Calculated properties

Calculations on Ag₂HgS₃SeSi (Cm, #8) with DFT (r2SCAN) yield a formation enthalpy of -0.39 eV per atom.
Calculations on Ba4Bi3 (I-43d) with r2SCAN+rVV10 yield a formation enthalpy of -1.17 eV per atom.